When La2PdAu in Amm2 is calculated with r2SCAN, the formation enthalpy is -0.86 eV per atom.